DFT-PBEsol predicts that W₃Cu₂Al₄ intermetallic (C2/m, monoclinic) (at the lattice parameters of Ti₃Cu₂Al₄) has a density of states within about 0.2 eV of the Fermi level of 0.733 states/eV per atom.
DFT-PBEsol predicts that TiCo₂ intermetallic (C2/m, monoclinic) has a density of states within about 0.2 eV of the Fermi level of 1.053 states/eV per atom, a spin polarisation near the Fermi level of -0.56 %, a shear modulus (Hill average) of 89.07 GPa, a Young's modulus (Hill average) of 234.4 GPa, a Poisson's ratio (Hill average) of 0.316 and a longitudinal speed of sound in a polycrystal of 6.447 km/s.